DFT results

crystal; system; theory; theoretical bandgap [eV]; measured
cubic AlSb; at the lattice parameters of GaSb; TASK; 2.1; unstrained AlSb (zincblende, F-43m): band gap = 1.62 eV